Formula  Symmetry  Functional  Remark  top zone-centre optical mode [cm^-1]
tetragonal Co₂RuTa  P4/mmm, #123  GGA-PBEsol  without LO-TO splitting  242